Simulation summary

compound, system, theory, ∠(F–Ta–P)_max [deg]
gaseous TaF5(PH3)⁻, "doublet, anion of: pentafluoro(phosphine)tantalum", ωB97X-D3(BJ), 179